Compound & Case & Theory & Remark & s-channel spin population in the atom's projector augmented-wave sphere [electrons] & on-site p spin magnetisation within the PAW radius [electrons] \\
\hline
a-InGaZnO$_4$ (cooling rate 270 K/ps) & O atom (neighbours Ga at 1.82 Å (which has 4 O), Zn at 1.93 Å (4 O), In at 2.11 Å (4 O); 2.73 Å from the defect) at an O vacancy (charge +1; the missing O was bonded to 1 In and 3 Zn; nearest metals In at 1.8 Å, Zn at 2.2 Å, Zn at 2.4 Å, Zn at 2.5 Å and Ga at 3.5 Å) & LAK on r2SCAN geometries & a learned potential made the glass; it may ionize in a larger cell; this form is never the stable one in HSE06 & 0.009 & 0.051 \\